| formula | system | method | remark | C_Q(²H) [MHz] | quadrupolar asymmetry |
|---|---|---|---|---|---|
| amorphous multicomponent oxide with In, Ga and Zn cations in a mole ratio of 1:3:2 | H atom (neighbours Zn at 1.61 Å (which has 3 O), Ga at 1.79 Å (4 O); nearest O at 2.38 and 2.39 Å) at an O vacancy holding two H (charge 0; as two H on metals; the missing O was bonded to 1 Ga and 3 Zn; nearest metals Zn at 1.7 Å, Zn at 2.0 Å, Ga at 2.3 Å, Zn at 2.9 Å and Ga at 3.2 Å) | HSE06 on r2SCAN geometries | such values missed their lab check, which had only other elements; a learned potential made the glass | 0.058 | 0.51 |
| amorphous In-Ga-Zn oxide (In:Ga:Zn = 1:2:1) | H atom (neighbours In at 1.75 Å (which has 5 O), Ga at 1.81 Å (4 O); nearest O at 2.19 and 2.49 Å) at interstitial H (charge -1; as H on metal; nearest metals In at 1.7 Å, Ga at 1.8 Å, Ga at 2.5 Å, Zn at 3.1 Å and Ga at 3.4 Å) | r²SCAN | such values missed their lab check, which had only other elements; a learned potential made the glass; usually not the lowest form at this charge; includes a lasting rearrangement of the glass | 0.063 | 0.47 |
| amorphous multicomponent oxide with In, Ga and Zn cations in a mole ratio of 3:2:1 | H atom (neighbours Ga at 1.58 Å (which has 3 O), In at 2.22 Å (5 O); nearest O at 2.62 and 2.65 Å; H at 2.17 Å) at an O vacancy holding two H (charge 0; as two H on metals; the missing O was bonded to 2 In and 1 Ga; nearest metals Ga at 2.0 Å, In at 2.0 Å, In at 2.2 Å, Ga at 3.2 Å and Ga at 3.4 Å) | LAK on r2SCAN geometries | such values missed their lab check, which had only other elements; a learned potential made the glass | 0.069 | 0.26 |
| In-Zn-O in the amorphous phase (In:Zn at. ratio 1:3) | H atom (of a hydroxyl; nearest O at 0.969 and 2.34 Å; its O has Zn at 2.12 Å (which has 4 O), In at 2.21 Å (6 O), In at 2.27 Å (4 O)) at an O vacancy holding two H (charge +2; as one H on metal and a hydroxyl; the missing O was bonded to 1 In and 3 Zn; nearest metals In at 1.9 Å, Zn at 2.2 Å, Zn at 2.2 Å, Zn at 2.3 Å and In at 3.3 Å) | r²SCAN | such values missed their lab check, which had only other elements; a learned potential made the glass | 0.291 | 0.03 |
| In-Ga-O in the amorphous phase (In:Ga at. ratio 2:1) | H atom (neighbours In at 1.99 Å (which has 4 O), In at 2.11 Å (5 O), In at 2.31 Å (5 O); nearest O at 2.57 and 2.57 Å) at an O vacancy holding one H (charge +1; as H on metal; the missing O was bonded to 4 In; nearest metals In at 2.1 Å, In at 2.1 Å, In at 2.4 Å, In at 2.5 Å and Ga at 3.4 Å) | r²SCAN | such values missed their lab check, which had only other elements; a learned potential made the glass | 0.039 | 0.37 |
| amorphous multicomponent oxide with In, Ga and Zn cations in a mole ratio of 2:1:2 | H atom (neighbours In at 1.81 Å (which has 4 O), Zn at 1.90 Å (4 O); nearest O at 2.53 and 2.61 Å) at interstitial H (charge -1; as H on metal; nearest metals In at 1.8 Å, Zn at 1.9 Å, Ga at 2.7 Å, Zn at 2.8 Å and In at 3.6 Å) | r²SCAN | such values missed their lab check, which had only other elements; a learned potential made the glass; usually not the lowest form at this charge; includes a lasting rearrangement of the glass | 0.048 | 0.30 |
| Ga-Zn-O in the amorphous phase (Ga:Zn at. ratio 1:1) | H atom (of a hydroxyl; nearest O at 0.994 and 1.69 Å; its O has Ga at 1.88 Å (which has 5 O), Zn at 2.02 Å (4 O)) at interstitial H (charge +1; as a hydroxyl; nearest metals Zn at 2.2 Å, Ga at 2.3 Å, Zn at 2.4 Å, Zn at 2.6 Å and Ga at 2.6 Å) | HSE06 on r2SCAN geometries | such values missed their lab check, which had only other elements; a learned potential made the glass | 0.205 | 0.09 |
| amorphous multicomponent oxide with In, Ga and Zn cations in a mole ratio of 2:3:1 | H atom (neighbours Ga at 1.58 Å (which has 3 O); nearest O at 2.50 and 2.62 Å) at an O vacancy with one H 6.0 Å away (charge -1; as H on metal; the missing O was bonded to 1 In and 2 Ga; the metals nearest to the vacant site are In at 2.0 Å, Zn at 2.3 Å, Ga at 2.5 Å, Ga at 3.0 Å and In at 3.1 Å) | HSE06 on r2SCAN geometries | such values missed their lab check, which had only other elements; a learned potential made the glass; it may ionize in a larger cell; metals trap two of the electrons, and in HSE06 such forms are almost never as stable as charge +1 | 0.069 | 0.17 |
| In-Zn-O in the amorphous phase (In:Zn at. ratio 1:2) | H atom (of a hydroxyl; nearest O at 1.003 and 1.62 Å; its O has Zn at 1.98 Å (which has 4 O), Zn at 2.07 Å (4 O), Zn at 2.08 Å (4 O)) at interstitial H (charge -1; as a hydroxyl; nearest metals Zn at 2.2 Å, Zn at 2.4 Å, Zn at 2.5 Å, Zn at 2.5 Å and Zn at 2.6 Å) | LAK on r2SCAN geometries | such values missed their lab check, which had only other elements; a learned potential made the glass; it may ionize in a larger cell; metals trap two of the electrons, and in HSE06 such forms are almost never as stable as charge +1; includes a lasting rearrangement of the glass | 0.176 | 0.08 |
| Ga-Zn-O in the amorphous phase (Ga:Zn at. ratio 5:1) | H atom (neighbours Ga at 1.55 Å (which has 3 O), Ga at 2.17 Å (3 O); nearest O at 2.43 and 2.49 Å; H at 2.13 Å) at an O vacancy holding two H (charge 0; as two H on metals; the missing O was bonded to 3 Ga; nearest metals Ga at 1.7 Å, Ga at 1.9 Å, Ga at 2.3 Å, Ga at 3.3 Å and Ga at 3.4 Å) | LAK on r2SCAN geometries | such values missed their lab check, which had only other elements; a learned potential made the glass | 0.083 | 0.18 |
| In-Zn-O in the amorphous phase (In:Zn at. ratio 2:1) | H atom (of a hydroxyl; nearest O at 0.995 and 1.73 Å; its O has Zn at 2.06 Å (which has 4 O), In at 2.19 Å (6 O)) at interstitial H (charge -1; as a hydroxyl; nearest metals Zn at 2.4 Å, In at 2.8 Å, In at 2.9 Å, In at 3.0 Å and In at 3.1 Å) | HSE06 on r2SCAN geometries | such values missed their lab check, which had only other elements; a learned potential made the glass; metals trap two of the electrons, and in HSE06 such forms are almost never as stable as charge +1 | 0.208 | 0.03 |
| Ga-Zn-O in the amorphous phase (Ga:Zn at. ratio 1:2) | H atom (neighbours Ga at 1.57 Å (which has 3 O), Zn at 1.99 Å (3 O); nearest O at 2.54 and 2.56 Å) at an O vacancy holding two H (charge 0; as two H on metals; the missing O was bonded to 1 Ga and 3 Zn; nearest metals Ga at 1.7 Å, Zn at 2.2 Å, Zn at 2.4 Å, Zn at 2.5 Å and Zn at 3.3 Å) | LAK on r2SCAN geometries | such values missed their lab check, which had only other elements; a learned potential made the glass; includes a lasting rearrangement of the glass | 0.078 | 0.17 |
| amorphous multicomponent oxide with In, Ga and Zn cations in a mole ratio of 4:1:1 | H atom (of a hydroxyl; nearest O at 0.972 and 2.04 Å; its O has In at 2.09 Å (which has 5 O), In at 2.28 Å (6 O), In at 2.41 Å (6 O)) at interstitial H (charge +1; as a hydroxyl; nearest metals In at 2.5 Å, In at 2.5 Å, In at 2.8 Å, In at 3.0 Å and In at 3.3 Å) | r²SCAN | such values missed their lab check, which had only other elements; a learned potential made the glass | 0.281 | 0.04 |
| amorphous In-Ga-Zn oxide (In:Ga:Zn = 2:1:1) | H atom (of a hydroxyl; nearest O at 0.975 and 1.91 Å; its O has Ga at 2.12 Å (which has 5 O), In at 2.15 Å (5 O), In at 2.27 Å (6 O)) at interstitial H (charge -1; as a hydroxyl; nearest metals In at 2.4 Å, Ga at 2.5 Å, In at 2.8 Å, In at 2.8 Å and In at 3.2 Å) | LAK on r2SCAN geometries | such values missed their lab check, which had only other elements; a learned potential made the glass; it may ionize in a larger cell; metals trap two of the electrons, and in HSE06 such forms are almost never as stable as charge +1; includes a lasting rearrangement of the glass | 0.264 | 0.04 |
| Ga₂O₃ (amorphous) | H atom (neighbours Ga at 1.67 Å (which has 4 O), Ga at 1.89 Å (4 O); nearest O at 2.44 and 2.48 Å) at an O vacancy holding one H (charge -1; as H on metal; the missing O was bonded to 3 Ga; nearest metals Ga at 1.9 Å, Ga at 2.0 Å, Ga at 2.2 Å, Ga at 3.0 Å and Ga at 3.2 Å) | r²SCAN | such values missed their lab check, which had only other elements; a learned potential made the glass; metals trap two of the electrons | 0.065 | 0.23 |